| Compound | Case | Theory | Remark | Work function of the uncoated surface [eV] |
|---|---|---|---|---|
| pristine Cu(111) | ordered monolayer of the thiol C6H6S (R-SH → RS* + ½ H2, R = phenyl), 3.64 molecules per nm², 1 per cell | optB88-vdW on rev-vdW-DF2 geometries | not checked against measurements; noisy by about 0.05 eV | 5.08 |
| pristine W(110) | ordered monolayer of the thiol C11H22S (R-SH → RS* + ½ H2, R = undec-10-enyl), 4.72 molecules per nm², 1 per cell | optB88-vdW on rev-vdW-DF2 geometries | not checked against measurements; noisy by about 0.05 eV | 5.07 |
| adsorbate-free TiN(100) | ordered monolayer of the phosphonic acid C6H7O3P (R-PO(OH)2 → RPO3* + H2, R = phenyl), 3.2 molecules per nm², 2 per cell | optB88-vdW on rev-vdW-DF2 geometries | not checked against measurements; noisy by about 0.05 eV | 3.19 |
| bare Au(111) | ordered monolayer of the thiol C10H5F17S (R-SH → RS* + ½ H2, R = 1H,1H,2H,2H-perfluorodecyl), 3.43 molecules per nm², 1 per cell | optB88-vdW on rev-vdW-DF2 geometries | not checked against measurements; noisy by about 0.05 eV; without the herringbone reconstruction | 5.49 |
| bare Ru(0001) | ordered monolayer of the sulfonic acid C18H38O3S (R-SO3H → RSO3* + ½ H2, R = octadecyl), 3.17 molecules per nm², 1 per cell | optB88-vdW on rev-vdW-DF2 geometries | not checked against measurements; noisy by about 0.05 eV | 5.32 |
| bare Mo(110) | ordered monolayer of the carboxylic acid C11H5F17O2 (R-COOH → RCOO* + ½ H2, R = 1H,1H,2H,2H-perfluorodecyl), 3.58 molecules per nm², 1 per cell | r2SCAN+rVV10 on rev-vdW-DF2 geometries | not checked against measurements | 4.76 |
| pristine Ta(110) | ordered monolayer of the carboxylic acid C13H26O2 (R-COOH → RCOO* + ½ H2, R = dodecyl), 4.35 molecules per nm², 1 per cell | optB88-vdW on rev-vdW-DF2 geometries | not checked against measurements; noisy by about 0.05 eV | 4.99 |
| pristine Ir(111) | ordered monolayer of the thiol C18H38S (R-SH → RS* + ½ H2, R = octadecyl), 4.49 molecules per nm², 2 per cell | r2SCAN+rVV10 on rev-vdW-DF2 geometries | not checked against measurements | 5.64 |
| pristine Co(0001) | ordered monolayer of the phosphonic acid C12H27O3P (R-PO(OH)2 → RPO3H* + ½ H2, R = dodecyl), 3.81 molecules per nm², 1 per cell | optB88-vdW on rev-vdW-DF2 geometries | not checked against measurements; noisy by about 0.05 eV | 5.23 |